Computed values

With r²SCAN with HSE06 band edges, we obtain for Mg_i in c-BN (best-case growth conditions for incorporation, μ_Mg = 0 eV with the elemental standard state as zero) (remark: a lower state may be missing; not checked against measurements) a formation energy (charge +2, Fermi level at VBM) of 7.39 eV, a formation energy (charge +1, Fermi level at VBM) of 11.02 eV, a formation energy (charge 0, Fermi level at VBM) of 15.44 eV and a formation energy with the Fermi level at midgap of 13.18 eV.

With PBEsol on HSE06 geometries, we obtain for the Al_Sn–V_O pair in rutile SnO2 [P42/mnm] (charge state +2, total spin 1/2, point group approx. Cs) a total spin population on the Al atoms of -0.01 electrons, a total spin population on the O atoms of 1.03 electrons and a total spin population on the Sn atoms of -0.02 electrons.

With optB88-vdW//rev-vdW-DF2, we obtain for W(CH3C(CH2)(CH3)N)((CH3)3CN)* → W((CH3)3CN)* + CH3C(CH2)(CH3)N* on the W(110) surface (remark: the same calculation in rev-vdW-DF2 missed its lab check; a ligand is bound by another atom than usual) a reaction barrier measured from the adsorbed reactant of 0.74 eV.

With r²SCAN+rVV10//rev-vdW-DF2, we obtain for the reaction CH3C(CH)C(CH2)CH3* + O* → CH3C(C)C(CH2)CH3* + OH* on Ru(0001) (remark: the same calculation in rev-vdW-DF2 missed its lab check) an Ea relative to separately adsorbed reactants of 1.57 eV.